First-principles data

Calculations on the gas-phase reaction Hf(CH3)2Cp2 + SiH3OSiOSiH3 → Hf(Si(CH3)(OSiH3)2)(CH3)Cp2 (second reactant: a molecular model of a twofold Si, which is a silylene; surface modeled: silica) with ωB97M-V//ωB97X-D3(BJ) (remark: not checked against measurements) yield a reaction enthalpy at 298 K of -158.9 kJ/mol, a Gibbs energy of reaction at 100 °C and 1 bar of -89.3 kJ/mol, a Gibbs energy of reaction at 200 °C and 1 bar of -69.3 kJ/mol, a Gibbs energy of reaction at 300 °C and 1 bar of -49.1 kJ/mol and a Gibbs energy of reaction at 400 °C and 1 bar of -29.0 kJ/mol.
With PW6B95-D3(BJ)//ωB97X-D3(BJ), we obtain for the gas-phase protolysis Ni(acac)2 + (CH3)3CNH2 → Ni((CH3)3CNH)(acac) + Hacac (Hacac: acetylacetone (enol), acac: acetylacetonate) (remark: the same calculation in ωB97M-V missed its lab check on transition metals' reaction enthalpies; a ground state's spin is unsure) a reaction enthalpy at 298 K of 113.9 kJ/mol.
Calculations on the gas-phase oxygen transfer Ru(CH3)Cp(CO) + N2O → RuO(CH3)Cp(CO) + N2 with r²SCAN-D4//ωB97X-D3(BJ) (remark: the same calculation in ωB97M-V missed its lab check on transition metals' reaction enthalpies) yield a reaction enthalpy at 298 K of -151.8 kJ/mol.
With PBE0-D3(BJ)//ωB97X-D3(BJ), we obtain for the gas-phase abstraction by CH$_{3}$ from Rh(N,N'-dimethylacetamidinate)(CO)$_{2}$, giving Rh(CH$_{3}$NC(CH$_{3}$)NCH$_{2}$)(CO)$_{2}$ + CH$_{4}$ (Me-amd: N,N'-dimethylacetamidinate) (remark: the same calculation in ωB97M-V missed its lab check on transition metals' reaction enthalpies) a reaction enthalpy at 298 K of -82.7 kJ/mol.
Calculations on gas-phase abstraction from SiH$_{3}$N(CH$_{3}$)$_{2}$ by atomic oxygen to form SiH$_{3}$N(CH$_{2}$)(CH$_{3}$) and OH with PBE0-D3(BJ)//ωB97X-D3(BJ) yield a reaction enthalpy at 298 K of -53.9 kJ/mol.
Calculations on the vapor-phase ligand metathesis of MoH$_{2}$(O)Cl$_{2}$ with BH$_{3}$ giving MoH$_{3}$(O)Cl and BH$_{2}$Cl with PBE0-D3(BJ)//ωB97X-D3(BJ) (remark: not checked against measurements) yield a reaction enthalpy at 298 K of -12.2 kJ/mol.
Calculations on the gas-phase ligand exchange Ta((CH3)3CN)(N(CH3)2)3 + Al(CH3)2Cl → Ta((CH3)3CN)(N(CH3)2)2Cl + Al(N(CH3)2)(CH3)2 with PBE0-D3(BJ)//ωB97X-D3(BJ) (remark: not checked against measurements) yield a reaction enthalpy at 298 K of -18.8 kJ/mol.
With ωB97M-V//ωB97X-D3(BJ), we obtain for the vapor-phase ligand metathesis of SiHCl$_{3}$ with Ga(CH$_{3}$)$_{3}$ giving SiHCl$_{2}$CH$_{3}$ and Ga(CH$_{3}$)$_{2}$Cl (remark: not checked against measurements) a reaction enthalpy at 298 K of -71.1 kJ/mol, a Gibbs energy of reaction at 100 °C and 1 bar of -74.6 kJ/mol, a Gibbs energy of reaction at 200 °C and 1 bar of -75.8 kJ/mol, a Gibbs energy of reaction at 300 °C and 1 bar of -77.1 kJ/mol and a Gibbs energy of reaction at 400 °C and 1 bar of -78.4 kJ/mol.
With r²SCAN-D4//ωB97X-D3(BJ), we obtain for the gas-phase oxidative addition RuH2(PF3)3 + SiH2Cl2 → RuH2(SiH2Cl)Cl(PF3)3 (remark: the same calculation in ωB97M-V missed its lab check on transition metals' reaction enthalpies; an atom bridges the metal and another atom in the product) a reaction enthalpy at 298 K of -73.6 kJ/mol.
With PW6B95-D3(BJ)//ωB97X-D3(BJ), we obtain for the gas-phase reaction Sn(N(CH$_{3}$)$_{2}$)4 + HI → Sn(N(CH$_{3}$)$_{2}$)3I + HN(CH$_{3}$)$_{2}$ a reaction enthalpy at 298 K of -124.7 kJ/mol.
Calculations on the gas-phase reaction CoCp(CO) + Si(OH)3(Si(OH)3) → Co(Si(OH)3)2Cp(CO) (second reactant: a molecular model of an oxygen vacancy, which is an Si-Si bond; surface modeled: silica) with PBE0-D3(BJ)//ωB97X-D3(BJ) (remark: not checked against measurements) yield a reaction enthalpy at 298 K of -155.2 kJ/mol.
Calculations on the vapor-phase ligand metathesis of NiHCl with BH$_{3}$ giving NiH$_{2}$ and BH$_{2}$Cl with r²SCAN-D4//ωB97X-D3(BJ) (remark: not checked against measurements; a ground state's spin is unsure) yield a reaction enthalpy at 298 K of 45.5 kJ/mol.
Calculations on the gas-phase ligand exchange BCl2CH3 + Al(CH3)3 → BCl(CH3)2 + Al(CH3)2Cl with PW6B95-D3(BJ)//ωB97X-D3(BJ) (remark: not checked against measurements) yield a reaction enthalpy at 298 K of -96.0 kJ/mol.
Calculations on the gas-phase abstraction NbH3Cp2 + O → NbH2Cp2 + OH with PW6B95-D3(BJ)//ωB97X-D3(BJ) (remark: the same calculation in ωB97M-V missed its lab check on transition metals' reaction enthalpies) yield a reaction enthalpy at 298 K of -172.6 kJ/mol.
Calculations on the gas-phase proton-transfer reaction CoCl$_{2}$ + H$_{2}$O$_{2}$ → Co(OOH)Cl + HCl with ωB97M-V//ωB97X-D3(BJ) (remark: this method missed its lab check on transition metals' reaction enthalpies) yield a reaction enthalpy at 298 K of 49.7 kJ/mol, a Gibbs energy of reaction at 100 °C and 1 bar of 47.0 kJ/mol, a Gibbs energy of reaction at 200 °C and 1 bar of 46.1 kJ/mol, a Gibbs energy of reaction at 300 °C and 1 bar of 45.0 kJ/mol and a Gibbs energy of reaction at 400 °C and 1 bar of 43.8 kJ/mol.
Calculations on the gas-phase ligand exchange Cu(P(CH3)3)(acac) + AlCl3 → Cu(P(CH3)3)Cl + Al(acac)Cl2 (acac: acetylacetonate) with r²SCAN-D4//ωB97X-D3(BJ) (remark: not checked against measurements) yield a reaction enthalpy at 298 K of -176.6 kJ/mol.